CaBi2O4 (R-3m) by r²SCAN+rVV10 => calculated bandgap 2.52 eV
ordered InP0.25Sb0.75 (Cm, No. 8) by DFT (LDA) => electronic DOS in a window of about ±0.4 eV centered on the Fermi energy 0.073 states/eV per atom
ordered Hf0.5Ti0.5Se2 (C2/m, No. 12) by rev-vdW-DF2 => calculated bandgap 0.00 eV
CaZn2GaSi (I-4m2, No. 119), substitutional Au impurity at the Ga site (Au_Ga), 1 out of 5 by r²SCAN+SOC => electronic DOS in a window of about ±0.4 eV centered on the Fermi energy 0.257 states/eV per atom
VS2N3Br2 (P-1), neutral S-on-N antisite (site 2 of 3), 32-atom cell by HSE06+D3(BJ) (remark: doubtful: the cells may be in different spin or electronic states, so their differences needn't come from the stated change) => calculated largest Eg near the Fermi energy 1.449 eV, calculated HOMO-LUMO gap 1.449 eV
Nb2Ni (I4/mcm, No. 140) by r²SCAN+rVV10 => average volume per atom 15.5 Å³/atom
InSn2Br5 (Fmmm, No. 69), substitutional Zn impurity at the In site (Zn_In), 1 out of 4 by SOGGA => max. atomic spin moment ms 0.367 μ_B
ordered Sc0.375In0.375Ga0.25N (P2/m, No. 10), neutral vacancy on the Sc sublattice (V_Sc) (site 2 of 2), simulation box of 32 atoms by N12-SX (remark: doubtful) => calculated largest Eg near the Fermi energy 1.343 eV